Computed values

compound, symmetry, functional, remark, top zone-centre optical mode [cm-1]
CaCu2In, Pmma, PBEsol, without LO-TO splitting, 232